Computed values

At the r2SCAN + T-matrix and Boltzmann transport level, O_{i} in zinc-blende AlP (charge -2, no free-carrier scattering) (remark: this method missed its lab check on dopants that give free carriers; the defect's scattering is probably a little low) shows a defect concentration for a 10% reduction in lattice thermal conductivity at 300 K of 6.2e+18 per cm³ and a defect concentration for a 50% reduction in lattice thermal conductivity at 300 K of 8.2e+19 per cm³.

According to r2SCAN + T-matrix and Boltzmann transport, H_{i} in zinc-blende SiC (charge +1, no free-carrier scattering) (remark: this method missed its lab check on dopants that give free carriers; the defect's scattering is probably a little low; rough, as an atom is too loosely held to be harmonic; its structure depends on the supercell's size) has a defect concentration for a 10% reduction in lattice thermal conductivity at 300 K of 2.1e+18 per cm³ and a defect concentration for a 50% reduction in lattice thermal conductivity at 300 K of 6.4e+19 per cm³.